Calculated properties

Q: What does r²SCAN+rVV10 give for Gd2Te3 (Pnma, orthorhombic)?
A: The hole mass (along c) is 0.38 m_e, the hole mass (along a) is 0.60 m_e and the hole mass (along b) is 1.7 m_e.

Q: What does r²SCAN+rVV10 shifted to the HSE06 gap give for C12H12HgI2N2 (P-1)?
A: The refractive index at long wavelengths is 1.94, the electronic permittivity is 3.75, the refractive index at 589 nm is 2.02, the birefringence at long wavelengths is 0.280, the birefringence at 589 nm is 0.327 and the Abbe number is 15.